First-principles data

With r2SCAN+rVV10, we obtain for rhombohedral ordered Bi2Se0.5Te2.5 (R-3m, No. 166) (-0.8% axial strain in the [1-100] direction) a lowest optical phonon frequency at Γ (imaginary shown as negative) of 14.93 cm-1.
With vdW-DF-cx, we obtain for cubic Sc2AuCu (Fm-3m, No. 225) a lowest optical phonon frequency at Γ (imaginary shown as negative) of 65.40 cm-1.